[r²SCAN+U] Cu2ZnMn(AsO4)2 (Pmma): K_0 = 129 GPa
[r2SCAN] In2SiO3 (P-1): volume per atom = 16 Å³/atom
[r²SCAN+U] Ti2O3 (P21): net spin moment = 0.4 Bohr magnetons per atom
[r²SCANh] monoclinic Lu2MgTaO5N (Pc, monoclinic): computed energy gap = 4.9 eV
[r²SCAN+rVV10] cubic Pt2Se (Pm-3n, cubic): mass density = 13.03 g/cm^3, ΔE vs. competing phases = 338 meV atom⁻¹, cohesive energy (E_coh) = 4.92 eV/atom, N(E_F) = 0.56 per eV per atom
[r2SCAN] orthorhombic Zn3O (P2221, orthorhombic): volume per atom = 13 Å³/atom
[r2SCAN] ScFe2Ge (P63/mmc): maximum local magnetic moment = 2.42 μB, magnetisation μ_0M = 0.78 T, magnitude of the spin polarization at the Fermi level = 51 %, energy gain of the FM state over the most stable alternative spin configuration = 42 meV per magnetic atom
[HSE06] SrCO3 (C2/c): computed E_g^dir = 7.08 eV, computed E_g^SOC = 7.03 eV
[r2SCAN] In4AlN5 (Cc): net spin moment = 0.0 Bohr magnetons per atom
[r²SCAN, by a search for non-collinear orders] monoclinic Ca2Fe3O7 (P21, monoclinic): net magnetic moment (non-collinear calculation) = 0.00 μB per formula unit
[r²SCAN+rVV10] triclinic Fe2SBr2 (P-1, triclinic): maximum local magnetic moment = 3.55 μB, magnetisation μ_0M = 0.00 T
[r2SCAN] orthorhombic K2CoO3 (Cmcm, orthorhombic): volume per atom = 18 Å³/atom